r2SCAN+rVV10 predicts that the reaction Mo(PhEt)2 → Mo(PhEt)* + PhEt (Mo(PhEt)2 = bis(ethylbenzene)molybdenum) on (101)-oriented α-cristobalite SiO₂ with single ≡Si–OH groups at a surface concentration of 4.9 nm⁻² (1.63 nm² surface unit cell) has a length of the new Mo-O bond in the product of 2.29 Å.